| Formula | Space group | Method | Remark | Formation energy per atom [eV per atom] |
|---|---|---|---|---|
| TlHgInBr6 | P312 | SOGGA11 | doubtful: it relaxed to a cell whose proportions differ from the given one's by over 8% | -0.8 |